Computed values

At the DFT (r2SCAN) level, the (010) surface plane of Ca<sub>3</sub>Zn<sub>2</sub>Si<sub>4</sub> (C2/m, #12) (film thickness 8.2 Å) shows a surface energy σ of 1.1 J m-2.
According to DFT (r2SCAN), Zr incorporated on the Sr sublattice (Zr<sub>Sr</sub>) (next to 10 Ag and 8 Zn) in Sr<sub>2</sub>Ag<sub>5</sub>Zn<sub>5</sub> (Pmmm, #47) (1 out of 4) has a density of states within about 0.4 eV of the Fermi energy of 0.460 states/eV per atom.